formula & symmetry & system & theory & remark & result & measured \\
\hline
cubic NbCo$_4$Au & F$\bar{4}$3m, no. 216 & neutral Au on the Nb site (Au$_{Nb}$), 24-atom host supercell & DFT (r2SCAN) & - & N(E) within ~0.4 eV of E$_F$ 0.873 states/eV per atom; spin polarization near the Fermi level -53.41 %; total spin magnetic moment of the cell 26.22 μB; highest spin moment of any atom 1.887 μB & - \\
monoclinic ordered Cd$_{0.875}$Zn$_{0.125}$S$_{0.25}$Se$_{0.75}$ & Pm, no. 6 & neutral Se vacancy defect (v$_{Se}$) (site 5 of 6), 32-atom host supercell & hybrid DFT (HSE06) & - & theoretical largest E$_g$ near the Fermi energy 1.530 eV; theoretical E$_{LUMO}$ − E$_{HOMO}$ 1.530 eV & - \\
monoclinic ZrNi$_2$Si$_3$ & C2/m, no. 12 & Si-site Sb (Sb$_{Si}$) (5-fold site), 1-in-24 replacement & hybrid DFT (HSE06) & - & N(E) within ~0.4 eV of E$_F$ 0.248 states/eV per atom & - \\
trigonal Mn$_9$Si$_2$Ge & P$\bar{3}$m1, no. 164 & - & DFT (r2SCAN) & - & density 6.687 g/cc; mean NN distance 2.612 Å; a 5.265 Å; c-axis length 6.447 Å; average nearest-neighbor distance around Ge (CN = 12) 2.647 Å; average nearest-neighbor distance around Si (CN = 12) 2.625 Å & - \\
tetragonal Sr$_2$ZnGa$_4$Ge$_3$ & P$\bar{4}$m2, no. 115 & neutral native Zn interstitial (Zn$_{i}$), 40-atom host supercell & HSEsol & - & N(E) within ~0.4 eV of E$_F$ 0.267 states/eV per atom & - \\
tetragonal MnAlSi & I4mm, no. 107 & - & PET-OMat-S (machine-learned potential) & - & cell volume per atom 12.2 Å³ per atom & - \\
Co5Ni2 & - & (001) film, about 11 Å thick ({210} on the underlying cubic axes) & hybrid DFT (HSE06) & doubtful: the run may have ended in a false, metastable or unconverged electronic or spin state & N(E) within ~0.2 eV of E$_F$ 0.222 states/eV per atom; spin polarization near the Fermi level -8.20 %; highest spin moment of any atom 2.345 μB & - \\
orthorhombic WPd$_2$ & Immm, no. 71 & (100) surface plane, thickness t = 6.9 Å & hybrid DFT (HSE06) & doubtful: it includes the strain energy of another functional's geometry & surface energy 2.55 J/m2 & - \\
K3NbO2S2 & Fmm2 & (110) surface, 13.7 Å film & hybrid DFT (HSE06) & - & CBM depth below vacuum 2.02 eV & - \\
rhombohedral Cs$_4$BeP$_2$ & R$\bar{3}$m, no. 166 & - & DFT (r2SCAN) & - & E$_f$ -0.51 eV per atom & - \\
orthorhombic La$_2$Ni$_2$Au & Cmmm, no. 65 & (100) surface plane, thickness t = 7.8 Å & DFT (r2SCAN) & - & E$_{vac}$ − E$_F$ 3.17 eV & - \\
tetragonal Ga$_2$Al$_3$N$_4$P & I$\bar{4}$m2, no. 119 & - & hybrid DFT (HSE06) & - & theoretical largest E$_g$ near the Fermi energy 0.714 eV; theoretical E$_{LUMO}$ − E$_{HOMO}$ 0.714 eV & - \\
tetragonal MgPdAu$_6$ & I4/mmm, no. 139 & (100) surface plane, thickness t = 10.0 Å & DFT (r2SCAN) & doubtful & N(E) within ~0.2 eV of E$_F$ 0.325 states/eV per atom & - \\
hexagonal WMn$_2$ & P6$_3$/mmc, no. 194 & Mn-site Fe (Fe$_{Mn}$) (site 1 of 2), 1-in-24 replacement & DFT-PBEsol & - & N(E) within ~0.4 eV of E$_F$ 1.219 states/eV per atom & - \\
monoclinic Ba$_2$CaUO$_6$ & P2$_1$/c, no. 14 & (010) surface plane, thickness t = 9.1 Å & hybrid DFT (HSE06) & - & IP 5.59 eV & - \\
monoclinic Zr$_8$C$_3$N$_2$ & C2/m, no. 12 & (110) surface plane, thickness t = 16.7 Å & hybrid DFT (HSE06) & - & E$_{vac}$ − E$_F$ 3.10 eV & - \\
hexagonal TaRu$_3$ & P6$_3$/mmc, no. 194 & - & DFT (r2SCAN) & - & a 5.556 Å; c-axis length 4.348 Å & - \\
AgGa3As2Se2 & P-4m2 & Pb substituting for Ga (next to 2 As and 2 Se), 1 in 12 & DFT-PBEsol & - & theoretical E$_{LUMO}$ − E$_{HOMO}$ 0.000 eV & - \\
orthorhombic Au$_3$Al$_2$ & Pnma, no. 62 & (100) surface plane, thickness t = 17.9 Å & r²SCAN+D4 & - & E$_{vac}$ − E$_F$ 4.36 eV & - \\
tetragonal TiPd$_3$ & I4/mmm, no. 139 & - & DFT-PBEsol & - & N(E) within ~0.4 eV of E$_F$ 0.645 states/eV per atom & - \\
NpRh3 & R-3m & - & MACE-MPA-0 (machine-learned potential) & - & K$_0$ 213 GPa & - \\
fluorite-type CoSi2 & Fm-3m & Be substituting for Si, 1 in 32 & vdW-DF3-opt1 & doubtful & substitution energy 1.01 eV & - \\
CdZn6S7 & C2 & neutral Zn vacancy (site 3 of 3), 28-atom cell & DFT (r2SCAN) & - & mean radial shift ⟨Δr⟩ of the defect's first neighbours (negative if inward) -0.031 Å; maximum host-atom displacement Δr$_{max}$ 0.100 Å & - \\
orthorhombic KTl$_2$Br$_3$ & Immm, no. 71 & (010) surface plane, thickness t = 13.1 Å & hybrid DFT (HSE06) & - & surface energy 0.08 J/m2 & - \\
tetragonal ordered Na$_{0.5}$Li$_{0.5}$TiIrSn & P$\bar{4}$m2, no. 115 & - & SCAN+rVV10 & - & strong optical absorption onset E$_{onset}$ at 10 μm⁻¹ 1.705 eV; optical reflectivity at a wavelength of 589 nm 56.08 %; n at 589 nm 6.000; extinction coefficient κ (λ = 589 nm) 2.377; n at 193 nm 1.858; extinction coefficient κ (λ = 193 nm) 2.196 & - \\
trigonal InGa$_2$Sb$_3$ & P3m1, no. 156 & - & hybrid DFT (HSE06) & - & theoretical largest E$_g$ near the Fermi energy 0.219 eV; theoretical E$_{LUMO}$ − E$_{HOMO}$ 0.219 eV & - \\
orthorhombic W$_2$Ti$_3$V$_3$Si$_8$ & Pmm2, no. 25 & W-site Zr (Zr$_{W}$) (next to 6 Si, 2 Ti and 4 W), 1-in-4 replacement & DFT-PBEsol & - & N(E) within ~0.4 eV of E$_F$ 0.580 states/eV per atom & - \\
Bf-TiB & - & (100) surface plane, thickness t = 8.1 Å & hybrid DFT (HSE06) & - & theoretical energy band gap 0.00 eV & bulk TiB (Pnma): band gap 0 eV (a metal, no gap) \\
rhombohedral ordered Hf$_3$Nb$_3$Sn$_{0.5}$Si$_{1.5}$ & R$\bar{3}$, no. 148 & - & MACE-MPA-0 (machine-learned potential) & - & cell volume per atom 18.3 Å³ per atom & - \\
tetragonal NaZnAsO$_4$ & I$\bar{4}$, no. 82 & (100) surface plane, thickness t = 5.1 Å & DFT-PBEsol & - & CBM depth below vacuum 3.01 eV & - \\
TaPd9Ga2 & P4/mmm & neutral Pd-on-Ta antisite, 48-atom cell, from the pure elements & hybrid DFT (HSE06) & doubtful: it includes the strain energy of another functional's geometry & defect formation energy 2.78 eV & - \\
tetragonal ZrOS & - & neutral O vacancy defect (v$_{O}$), 24-atom host supercell, chemical potentials taken from the elemental phases & DFT (r2SCAN) & - & defect formation energy 4.86 eV & - \\